Calculated properties

At the optB88-vdW//rev-vdW-DF2 level, the dissociation of SiH2N(C(CH3)(NCH3))(CH3)* into SiHN(C(CH3)(NCH3))(CH3)* and H* on Ru/Si-terminated RuSi(110) (CsCl structure) (remark: the same calculation in rev-vdW-DF2 missed its lab check) shows a transition-state energy relative to the adsorbed reactant of 0.46 eV.